{"formula": "m-HfO2", "case": "complex of Zr incorporated on the Hf sublattice and a N interstitial defect, charge +3, atom: O with 1 N at 1.44 Å and 3 Hf at 2.24 to 2.60 Å, 1.4 Å from the defect", "xc": "r2SCAN ΔSCF", "remark": "such values missed their lab check", "core-level O 1s binding-energy shift (relative to the same site in the perfect crystal) [eV]": 2.45, "core-level O 1s binding-energy shift (relative to the mean over O's sites in the perfect crystal) [eV]": 2.69, "initial-state part of the O 1s shift (relative to the same site in the perfect crystal) [eV]": 2.40, "final-state (screening) part of the O 1s shift (relative to the same site in the perfect crystal) [eV]": 0.05}
{"formula": "α-cristobalite SiO2(101) with 4.9 single silanols per nm²", "case": "reaction O-WCl4* + N2H4 → O-WCl3(NHNH2)* + HCl (co-reactant's ligand exchange; following O-H* + WCl5 → O-WCl4* + HCl; the grafted W is bonded to one O and one OH of the surface), 1.63 nm² cell", "xc": "RPBE//r2SCAN+rVV10", "remark": "r2SCAN+rVV10 missed its lab check on barriers; the saddle may be that of another motion", "activation barrier (from the adsorbed state) [eV]": 1.32, "transition-state energy (relative to the separated reactants) [eV]": 0.11}